r2SCAN-D4//ωB97X-D3(BJ) run on the gas-phase dissociative electron attachment e⁻ + Ta(NtBu)F → Ta(NtBu)⁻ + F (remark: not checked against measurements) finished: thermochemical threshold at 0 K = 5.77 eV
r2SCAN+rVV10 run on one Au adatom on free-standing monolayer h-BN with a four-atom hole (one N and its three neighbours) whose 6 rim atoms are replaced by O (remark: not checked against measurements) finished: penetration barrier through the sheet from the landing site = 1.08 eV
RPBE//rev-vdW-DF2 run on Co(CH2CHCH)(CO)3* fragmentation step giving Co(CO)3* + CH2CHCH* on a CoAl(110) slab with an Al/Co mixed termination (remark: this method puts whole depositions too far uphill; the program warned about an electronic state) finished: surface reaction energy ΔE, each adsorbate in its own cell = -0.04 eV
r2SCAN+rVV10 run on NbN/GaN/NbN stack in short circuit ((0001)-oriented wurtzite film, Nb-terminated (111) electrodes), 8 cation planes thick, rock-salt NbN strained to fit the film, single domain, planes counted from the interface that the polarization points away from (remark: not checked against measurements; an interface reacted) finished: cation ⟨q_Bader⟩ in cation layer 7 = 1.35 e, cation ⟨q_Bader⟩ in cation layer 8 = 0.27 e
rev-vdW-DF2 on r2SCAN+rVV10 geometries run on non-crystalline SiO2, one H2O molecule, at one cell's lowest site, centred 2.75 Å from the nearest atom of the undisturbed glass, closest contact H to O 1.89 Å (remark: not checked against measurements; a learned potential made the glass) finished: E_sol (vs. free gas, < 0 if bound) = -0.39 eV
LAK ΔSCF on r2SCAN geometries run on non-crystalline In–Ga–Zn oxide with [In]:[Ga]:[Zn] = 2:1:1, O atom (neighbours Zn at 1.99 Å (which has 4 O), Ga at 2.03 Å (5 O), In at 2.13 Å (5 O), In at 2.15 Å (5 O)), defect-free, quenched sample 1 (remark: not checked against measurements; a learned potential made the glass) finished: oxygen 1s core-level binding energy minus its mean value in the film without defects = 0.41 eV
r2SCAN on r2SCAN+rVV10 geometries run on TiSi2(001) (Strukturbericht C54, clean surface), surface Ti atom (bonded to 8 Si, and to O of the adsorbate; level with the adsorbate-free surface's top heavy atom; one of 2 alike) beside intact adsorbed acetylacetone (enol), coverage 0.64 per nm² (remark: the thin slab distorts; the surface is metastable, as it has a lower form) finished: ground-state QTAIM charge of Ti = 1.33 e, Bader charge of Ti with the core hole (hole charge included) = 0.94 e, initial-state Ti 2p3/2 CLS range over like atoms (max − min) = 0.09 eV
r2SCAN+rVV10 run on vacancy-compensated Ca-doped Hf0.25Zr0.75O2 (monoclinic, P21/c) with 3.12% Ca on cation sites and 1.56% vacancies on O sites, stress-free, one quasi-random Zr24Hf7CaO63 cell finished: lattice angle β = 99.3 degrees, unit-cell volume per cation site = 35.06 Å³
r2SCAN+rVV10//rev-vdW-DF2 run on dissociation of Ta(NH2)F4* into Ta(NH2)F3* and F* on N-terminated ε-TaN(10-11) (remark: the same calculation in rev-vdW-DF2 missed its lab check) finished: barrier height from the adsorbed reactant to the transition state = 0.33 eV
PBEsol + Boltzmann transport with a constant mean free path run on tetragonal Ba-Bi compound Ba2Bi in I4/mmm, r2SCAN structure (remark: the same calculation in r2SCAN missed its lab check; without dispersion, so weakly bound layers or chains may lie too far apart; the mean Hall coefficient's sign depends on the scattering that is assumed; so anisotropic that a polycrystal's value can lie far from the mean) finished: ordinary low-field Hall coefficient RH for B ∥ a at 295 K (negative for electrons) = -10.8 ×10⁻¹⁰ m³/C, ordinary Hall coefficient R0 in the low-field limit (T = 295 K, H ∥ c, negative for electrons) = 0.501 ×10⁻¹⁰ m³/C, direction-averaged ordinary low-field Hall coefficient RH at 295 K (negative for electrons) = -7.03 ×10⁻¹⁰ m³/C
r2SCAN+rVV10 run on tetragonal (P42/nmc) phase of HfO2 doped with Sc on 6.25% of cation sites, with 1.56% of the O sites vacant for charge compensation, clamped to the polar phase's (001) plane at 0% biaxial strain, in its own lowest orientation, one quasi-random Hf30Sc2O63 cell (remark: the tetragonal cell is distorted, and is tetragonal only on average) finished: unit-cell volume per cation site = 33.24 Å³, in-plane film stress, averaged over the two in-plane directions (tensile > 0) = 0.6 GPa
RPBE-D3//r2SCAN+rVV10 run on SiH2I2/Si0.5Ge0.5(100) adsorption system, clean p(2×2) substrate with buckled dimers, coverage 0.82 per nm², reacted: split into SiH2I (on Ge and Si) and I (on Si), 1 I-Si bond opened (remark: the same calculation in r2SCAN+rVV10 missed its lab check; one random arrangement of the alloy; other products may be lower) finished: E_ads for reactive adsorption from the gas phase (negative if exothermic) = -2.32 eV
hybrid DFT (HSE06) run on indium-vacancy–hydrogen complex near the interface of an amorphous HfO2 film on amorphous In2O3, 3.0 Å into the amorphous In2O3 from interface 1 (remark: one site in one model) finished: net spin moment of the cell at charge +4 = 0.00 μ_B, distance from the H atom to its nearest bonded neighbor, O, in the +4 charge state = 0.963 Å, atomic charge of H in the intrinsic atomic orbital basis, charge state +4 = 0.39 e
RPBE run on bcc Mo(110)/Mo(110) interface with 3.6 × 10¹⁴ B atoms/cm² between the two sides, listed from the bottom up, close-packed rows parallel (remark: the same calculation in r2SCAN missed its lab check; an idealized interface) finished: separation energy per unit area at the weakest plane = 4.83 J m-2
DFT (r2SCAN) run on amorphous InGaZnO4 (a-InGaZnO4), O atom (bonded to 2 In and 2 Ga; to 1 In and 2 Ga without the defect; 3.25 Å from the defect) at an O vacancy holding two H (charge +2; as one H on metal and a hydroxyl; the missing O was bonded to 2 Ga and 1 Zn; nearest metals Ga at 1.8 Å, Ga at 1.9 Å, Zn at 2.5 Å, Zn at 3.9 Å and Ga at 3.9 Å) (remark: not checked against measurements; a learned potential made the glass; without the cell's charged background, about 0.2 eV higher per unit of positive charge; with the core hole its sign may differ) finished: initial-state contribution to the O 1s binding energy shift from the average over O atoms in the defect-free film = 0.39 eV, ΔEB(O 1s, initial state) with respect to the same site in the defect-free cell = 0.47 eV
ωB97X-D3(BJ) run on gaseous AlCl(OSiMe3)⁺, singlet, rearranged, cation of: chloro(trimethylsiloxo)aluminium finished: r(Al-Cl) = 2.022 Å, r(Al-O) = 1.686 Å